{"compound": "a Ge dangling bond (backed by two Si and one Ge) near the interface of SiO2 on relaxed Si0.25Ge0.75(001)", "system": "0.9 Å into the Si0.25Ge0.75 from interface 1, total charge 0, reaction: Ge• + H2O → Ge-OH + H", "method": "r²SCAN", "remark": "one path at one site in one model; the released atom ends up bonded, not free; the products have a lower arrangement; only H's modes are counted; not checked against measurements", "ZPE(TS) − ZPE(initial state), H isotope [eV]": -0.221, "ZPE correction to the forward barrier (D) [eV]": -0.156, "zero-point energy correction to the reverse barrier for hydrogen [eV]": -0.082, "ZPE correction to the reverse activation energy (D) [eV]": -0.058, "zero-point energy contribution to ΔE of reaction, with hydrogen [eV]": -0.139, "ΔZPE of reaction for D [eV]": -0.098}
{"compound": "SiO₂/4H-SiC(112̄0)", "system": "O atom (bonded to 2 Si at 1.61 Å with an angle of 164°; 2.0 Å from the defect's centre; 4.1 Å into the amorphous SiO2 from the interface) at an O vacancy (charge 0; 4.4 Å into the amorphous SiO2 from the interface) in a stack", "method": "HSE06", "remark": "one small model of the interface", "ground-state intrinsic atomic orbital (IAO) charge on the oxygen atom [e]": -0.93}
{"compound": "HF₂⁻-induced splitting of the Si–Si linkage in SiHF₂-SiH₃ (a molecular model of silicon) in water with NH₄⁺ present", "system": "3 more waters included explicitly, 1 mol dm⁻³ etchant with its components already associated, proceeds associatively, not by the lowest path found", "method": "PBE0-D3(BJ)/SMD//B3LYP-D4", "remark": "this method missed its lab check", "Gibbs free energy barrier at 25 °C (largest rise from the reactants or any preceding minimum) [kJ mol⁻¹]": 70.7}
{"compound": "amorphous Ga-Zn-O with Ga:Zn = 5:1", "system": "Ga atom (bonded to 5 O; to 4 O without the defect; 1.83 Å from the defect) at an O vacancy with one H 3.9 Å away (charge +1; as H on metal; the missing O was bonded to 3 Ga; the metals nearest to the vacant site are Ga at 1.8 Å, Ga at 2.1 Å, Ga at 2.4 Å, Ga at 2.9 Å and Ga at 3.2 Å)", "method": "LAK on r2SCAN geometries", "remark": "such values missed their lab check; a learned potential made the glass", "quadrupole interaction constant C_Q of the ⁷¹Ga nucleus [MHz]": -11.4}
{"compound": "zinc-blende CdTe", "space_group": "F-43m", "system": "Ta on Cd's site, net spin 0 μB at charge +3 and 1 μB at charge +2", "method": "HSE06", "remark": "such energies were too low in their lab check", "Eem for electron capture at q = +3 (vertical, if radiative) [eV]": 1.01, "E_abs for hole photoemission to the valence band from q = +3 (vertical) [eV]": 0.50}
{"compound": "dimerized Si(100) slab (2×1 reconstruction, one terminal H per dimer atom)", "system": "band of the bend of CH bonded to two C and Hf (mixed with the C-C stretch of CH bonded to two C and Hf; the 3rd highest in wavenumber of 6 such; 6 modes per cell) at the reacting site after the step Si-H* + Hf(MeCp)2Me(OMe) → Si-Hf(MeCp)2(OMe)* + CH4, simulation cell of 1.2 nm²", "method": "r2SCAN+rVV10", "remark": "not checked against measurements; the product may have lower forms", "per-cell infrared absorption intensity for light polarized normal to the surface [km/mol]": 5.2}
{"compound": "OH adsorbed on Mo(110) precovered with 1.1 PhMe per nm²", "system": "1.75 nm² cell", "method": "RPBE//rev-vdW-DF2", "remark": "the same calculation in rev-vdW-DF2 missed its lab check on clean surfaces", "ΔEf [H₂O(g)/H₂(g) reference] [eV]": -0.82}
{"compound": "B₄C", "space_group": "Cm, monoclinic", "system": "Mn interstitial", "method": "HSE06", "remark": "a lower state may be missing; this method missed its lab check on levels", "PL FWHM (300 K, hole capture, initial charge 0) [eV]": 0.35}
{"compound": "H elimination from adsorbed SiH₂Cl₂ to adsorbed SiHCl₂ on Si-terminated CoSi₂(111) carrying 3.4 EtCp/nm²", "system": "A = 1.49 nm²", "method": "RPBE//rev-vdW-DF2", "remark": "the layer has a lower arrangement that the search missed; the barrier may be too high, as the path starts above the reactants' lowest state; DFT didn't follow the whole path", "Ea,app (from the gas-phase reactant) [eV]": 1.07}
{"compound": "bare α-Al₂O₃(11̄02) slab", "system": "ordered monolayer of the amine C4H11N (R-NH2 → RNH2*, R = butyl), surface density 4.11 molecules per nm², 1 in each cell", "method": "rev-vdW-DF2", "remark": "this kind of calculation missed its lab check; such tilts were far too large", "polar angle of the tail axis measured from the substrate normal [degrees]": 42}
{"compound": "single GeSe sheet adopting the SnS crystal structure", "system": "at +2% strain along the zigzag axis with the other axis held, in a form that is relaxed from a start with the two planes slid opposite ways, and the metals close together between the chalcogens, on the polar form's lattice", "method": "LDA", "remark": "not checked against measurements; the gap closes, so it's sensitive to the k-mesh", "relative energy (polar phase set to zero) [meV per 4-atom cell]": 196.68}
{"compound": "Mg-doped rutile TiO₂ with 1 Mg replacing Ti and 1 O vacancy per 8 formula units", "system": "most stable configuration found, (110)-oriented film coherently strained on MoO₂, P1 symmetry, ideal rutile axes with a ≤ b", "method": "PBEsol", "remark": "not checked against measurements; for one orientation of the dopants; the film keeps a shear from its dopants' order", "unit-cell edge length a [Å]": 4.787, "unit-cell edge length b [Å]": 4.799, "lattice parameter c [Å]": 2.774}
{"compound": "cubic Sc₂O₃", "system": "Sc-site Al, 6-fold O-coordinated Sc site, mean distance 2.12 Å, total magnetic moment 0 μB for q = 0 and 1 μB for q = -1", "method": "r²SCAN", "remark": "one charge would lose its carrier to a band; such values missed their lab check", "Franck–Condon shift dFC in charge state 0, from the geometry of charge state -1 [eV]": 1.11, "Huang-Rhys parameter for charge state 0, from the relaxed geometry of charge state -1": 22, "accepting-mode phonon energy ħΩ for charge state 0, along the 0/-1 configuration coordinate [meV]": 44, "accepting-mode phonon energy ħΩ for charge state -1, along the 0/-1 configuration coordinate [meV]": 38, "PL FWHM (0 K, hole capture, initial charge -1) [eV]": 0.61}
{"compound": "Ti at the Ir(111)/TaN(0001) coincidence interface with Ta-terminated WC-type TaN", "system": "most open Ir site, solute density 1/1.02 nm⁻², coincidence cell 16:13, twist 13.9°, ε(TaN) = 2.7%, 2.7%", "method": "r²SCAN", "remark": "not checked against measurements; an idealized interface, with no sites tried inside the TaN", "dopant or impurity segregation energy, bulk Ir substitutional site as zero (negative if trapped) [eV]": 1.29}
{"compound": "individual F atom on an uncovered MgO(100) substrate", "method": "rev-vdW-DF2", "remark": "the same calculation in r2SCAN+rVV10 missed its lab check on barriers", "lowest hopping diffusion barrier [eV]": 0.014}
{"compound": "Mo3Si", "space_group": "Pm-3n", "system": "Ar migration by the interstitial mechanism, at the highest saddle for diffusion in three dimensions, Ar next to 1 Si and 4 Mo", "method": "r²SCAN", "vibrational quantum of Ar for the lower of two modes orthogonal to the reaction coordinate (rigid host) [meV]": 40, "ħω of Ar (stiffer of two modes perpendicular to the path, fixed host) [meV]": 51}
{"compound": "reaction of [Pb(C₃H₄N₂)(H₂O)₃]²⁺ with C₃H₄N₂ in water to give [Pb(C₃H₄N₂)₂(H₂O)₂]²⁺ and H₂O", "system": "ligand, in any protonation state: imidazole", "method": "ωB97M-V/SMD//B3LYP-D4 with 12 explicit outer waters plus a DLPNO-CCSD(T) correction found without them", "remark": "the same calculation in ωB97M-V/SMD missed its lab check; the method's mean absolute error on like measurements is 2.3 log units", "binding constant expressed as log10 K at 25 °C": 0.9}
{"compound": "monoclinic Ga₂O₃", "system": "Ga-site Be neighboring Ga-site Ge, charge +1, spin 1/2, on the Ga site with 4 O at a mean 1.84 Å and the Ga site with 4 O at a mean 1.84 Å, about C1 symmetry, nucleus: Ge with 4 O at 1.76 to 1.78 Å, part of the defect, 3.35 Å from the atom with the most spin", "method": "HSE06", "remark": "the isotropic part lacks core polarization", "germanium-73 hyperfine tensor eigenvalue closest to zero [MHz]": 0.14, "intermediate-magnitude principal value of the ⁷³Ge hyperfine tensor [MHz]": 0.32, "principal ⁷³Ge HFCC of greatest magnitude [MHz]": 0.33}
{"compound": "an adlayer of Al(CH3) on Al/Cu-terminated θ-CuAl2(101)", "system": "1.41 nm² cell", "method": "r2SCAN+rVV10//rev-vdW-DF2", "remark": "not checked against measurements; at best metastable in rev-vdW-DF2", "average formation energy per adsorbate at a coverage of 11.4 nm⁻², relative to bulk Al and gas-phase CH₄ and H₂ [eV]": 0.59}
{"compound": "(101) surface of α-cristobalite SiO₂ with 4.9 Q³ silanols per nm²", "system": "reaction O-SiH2(SiH3)* + H2O → O-SiH2(OH)* + SiH4 (co-reactant's ligand exchange; following O-H* + Si3H8 → O-SiH2(SiH3)* + SiH4; the grafted Si is bonded to one O of the surface), simulation cell of area 1.63 nm²", "method": "HSE06-D3(BJ)//r2SCAN+rVV10", "remark": "not checked against measurements", "reactant adsorption energy (negative if bound) [eV]": -0.72, "overall reaction energy ΔE (isolated reactants → isolated products) [eV]": -1.24, "reaction energy ΔE at the best site sampled, with reactants and products at infinite separation [eV]": -1.27, "pre-desorption reaction energy E_rxn (vs. separated reactants) [eV]": -1.55, "energy of desorption of the volatile reaction product [eV]": 0.31}
{"compound": "4H-SiC", "system": "Si-site As neighboring Si-site vanadium, Si_h–Si_k site pair, M(q = +1) = 1 μ_B, M(q = 0) = 2 μ_B", "method": "HISS", "remark": "such values missed their lab check", "Franck–Condon shift dFC in charge state +1, from the geometry of charge state 0 [eV]": 0.42, "Huang-Rhys parameter for charge state +1, from the relaxed geometry of charge state 0": 4.9, "accepting-mode phonon energy ħΩ for charge state +1, along the +1/0 configuration coordinate [meV]": 80, "Franck–Condon shift dFC in charge state 0, from the geometry of charge state +1 [eV]": 0.43, "Huang-Rhys parameter for charge state 0, from the relaxed geometry of charge state +1": 5.1, "accepting-mode phonon energy ħΩ for charge state 0, along the +1/0 configuration coordinate [meV]": 78}
{"compound": "fluorite CaF₂", "system": "F-site O neighboring the F vacancy, charge -1, C2v symmetry, local vibrational mode: the 3rd highest of 3", "method": "r²SCAN", "remark": "may lie within the host's longitudinal optical band", "harmonic vibrational frequency [cm-1]": 458, "ω_harm (¹⁶O→¹⁸O at defect O) [cm-1]": 446}
{"compound": "an uncharged 180° domain wall in an SnS-type monolayer of Sn2SeTe (Sn and Se above, Sn and Te below)", "system": "started on a row with an upper metal, two walls per 10 cells", "method": "LDA", "remark": "not checked against measurements; the walls overlap; the wall may be at a saddle, and functionals differ widely", "domain-wall energy per unit length (negative when stripes are favoured) [meV/Å]": 8.82, "ratio of the peak polar displacement between domain walls to that of the monodomain layer": 0.87}
{"compound": "H₂ dissociation (H₂* → 2 H*) on Ir(111) with 7.8 preadsorbed NH per nm²", "system": "A = 1.03 nm²", "method": "harmonic transition-state theory on optB88-vdW//rev-vdW-DF2", "remark": "the same calculation in rev-vdW-DF2 missed its lab check on clean surfaces' barriers; the layer has a lower arrangement that the search missed; the barrier may be too high, as the path starts above the reactants' lowest state; counts from the reactant's rearranged layer; the top may be too high, as its layer is in a higher form than the reactant's; the saddle is mainly another motion than the bond's breaking", "log10 of the reactive uptake coefficient at 300 °C, excluding site blocking by the layer": -5.4}